crystal & space group & functional & remark & formation energy [eV/atom] \\
\hline
rhombohedral Be4MgSSe4 & R3m & PET-OMat-S (machine-learned potential) & - & -0.87 \\
trigonal AlGa4BAs6 & P3m1 & r2SCAN meta-GGA & - & -0.32 \\
monoclinic Sn2HfS4Se2 & Cm & DFT-LDA & doubtful: it includes the strain energy of another functional's geometry & -0.87 \\
tetragonal Nb5Se2 & I4/mmm & mBEEF & doubtful: it includes the strain energy of another functional's geometry & -0.42 \\